First-principles data

We ran B3LYP-D4/C-PCM on the first Si-N cleavage intermediate (silicon nitride cluster model SiF3-NHSiF3, etchant H3PO4, aqueous) (3 further explicit waters, etchant at 1 mol/L, associative path; at this point: adduct) and found that its Si-N distance (bond to the leaving group) is 1.730 Å, its Si-O distance (new bond) is 1.831 Å and its angle between the new bond and the bond to the leaving group is 85 degrees. We ran ωB97X-D3(BJ) on the transition state of the gas-phase reaction Hf(N(CH3)2)3Cp + Si(NH2)4 → Hf(N(CH3)2)2(NH2)Cp + Si(NH2)3(N(CH3)2) (singlet path, step 1 of 2; second reactant: a molecular model of an amino group; surface modeled: silicon nitride) and found that its Si-N distance (bond that the reaction forms) is 3.23 Å and its Si-N Mayer bond order (bond that the reaction forms) is 0.00. We ran B3LYP-D4/C-PCM on the third intermediate in the aqueous cleavage of the Si-N bond of SiF3-NHSi(OH)3 (a cluster model of silicon nitride) by acid hydrolysis with H3O⁺ (3 further explicit waters, etchant at 1 mol/L, associative path; at this point: adduct) and found that its Si-N distance (bond to the leaving group) is 1.959 Å, its Si-O distance (new bond) is 1.662 Å and its angle between the new bond and the bond to the leaving group is 88 degrees. When the gas-phase reaction SiCl3NH2 + NH3 → SiCl2(NH2)2 + HCl is calculated with ωB97X-D3(BJ), the Si-N distance (new bond in the first product) is 1.69 Å, the Si-N Mayer bond order (new bond in the first product) is 1.29, the Hirshfeld charge on the Si in the first product is 0.42 e, the H-Cl distance (new bond in the second product) is 1.28 Å and the H-Cl Mayer bond order (new bond in the second product) is 0.99. When the first transition state of the Si-N bond-breaking wet-etch reaction between aqueous H3PO4 and Si(OH)3-NHSiH3 (SiN_x cluster model) (1 further explicit water, etchant at 1 mol/L, associative path; at this point: Si-O forms) is calculated with B3LYP-D4/C-PCM, the Si-N distance (bond to the leaving group) is 1.848 Å, the magnitude of the imaginary frequency is 53 cm-1, the Si-O distance (forming bond) is 2.716 Å and the angle between the forming bond and the bond to the leaving group is 170 degrees. We ran B3LYP-D4/C-PCM on the first intermediate in the aqueous cleavage of the Si-N bond of Si(NH2)F2-NHSiH3 (a cluster model of silicon nitride) by F⁻ with NH4⁺ (3 further explicit waters, etchant at 1 mol/L, its parts already together, associative path; at this point: adduct) and found that its Si-N distance (bond to the leaving group) is 1.724 Å. We ran B3LYP-D4/C-PCM on the second transition state in the aqueous cleavage of the Si-N bond of Si(OH)3-NHSiH3 (a cluster model of silicon nitride) by OH⁻ (2 further explicit waters, etchant at 1 mol/L, associative path; at this point: H transfer) and found that its Si-N distance (bond to the leaving group) is 1.940 Å and its magnitude of the imaginary frequency is 1029 cm-1. We ran B3LYP-D4/C-PCM on the fourth intermediate in the aqueous cleavage of the Si-N bond of Si(NH2)3-NH2 (a cluster model of silicon nitride) by acid hydrolysis with H3O⁺ (4 further explicit waters, etchant at 1 mol/L, associative path; at this point: adduct) and found that its Si-N distance (bond to the leaving group) is 1.968 Å, its Si-O distance (new bond) is 1.673 Å and its angle between the new bond and the bond to the leaving group is 92 degrees. When the second transition state in the aqueous cleavage of the Si-N bond of Si(OH)3-NHSiH3 (a cluster model of silicon nitride) by F⁻ (2 further explicit waters, etchant at 1 mol/L, associative path; at this point: H transfer) is calculated with B3LYP-D4/C-PCM, the Si-N distance (bond to the leaving group) is 1.919 Å and the magnitude of the imaginary frequency is 960 cm-1.